DFT results

| formula | symmetry | system | method | remark | result | experiment |
|---|---|---|---|---|---|---|
| BaSrYNbO₆ | I4̄, No. 82 | - | HSE06+BSE | - | binding energy of the lowest direct exciton 0.919 eV; energy of the lowest bright exciton 4.244 eV; refractive index at 589 nm with excitons 2.155 | - |
| ZrIrCo | Imma | - | DFT (PBEsol) | - | formation energy -0.61 eV/atom | - |
| SrCaNI | R3m, No. 160 | - | DFT (PBEsol) | without LO-TO splitting | highest zone-center phonon frequency 367 cm-1 | - |
| Cu₅Ga | Cmmm, No. 65 | - | DFT (PBEsol) | - | formation energy -0.08 eV/atom | - |
| C₈H₆Te₂ | P2₁/c, No. 14 | - | PBEsol+D3(BJ) | doubtful | mean electron effective mass 2.55 m_e | - |
| MgAu2F12 | P-4m2 | - | HSE06+D3 | - | calculated smallest direct gap 3.624 eV | - |
| N | Immm, No. 71 | at 1.5 GPa | r2SCANh | - | onset of strong absorption (10 per μm) 9.529 eV; reflectance at 589 nm 3.436 %; refractive index at 589 nm 1.455; extinction coefficient at 589 nm 0.000; refractive index at 193 nm 1.567; extinction coefficient at 193 nm 0.000 | N2 (solid) at ambient pressure: refractive index = 1.22 (at 488 nm, 60 K) |
| Y2MnS4 | Fd-3m | +1% uniaxial strain along [001] | PET-OMat-S (machine-learned potential) | - | volume 24.4 Å³/atom | - |